Simulation summary

An In atom (neighbours O at 2.05, 2.12, 2.13 and 2.42 Å; nearest metal Zn at 2.83 Å; 2.08 Å from the defect) with the most spin in its sphere at an O vacancy (charge +1; the missing O was bonded to 1 In, 1 Ga and 1 Zn; nearest metals Zn at 1.9 Å, In at 2.1 Å, Ga at 2.1 Å, Ga at 3.1 Å and Zn at 3.7 Å) in InGaZnO4 in a low-density amorphous state at 4.75 g/cm³ was studied in r2SCAN (remark: not checked against measurements; a learned potential made the glass; this method's Ga and In couplings were 30 to 70% too small in two measured radicals; the isotropic part lacks core polarization; this form is never the stable one in HSE06), where its isotropic ¹¹⁵In hyperfine coupling equals 4721 MHz, its principal ¹¹⁵In hyperfine value (smallest in size) equals 4626 MHz, its principal ¹¹⁵In hyperfine value (middle in size) equals 4630 MHz and its principal ¹¹⁵In hyperfine value (largest in size) equals 4908 MHz.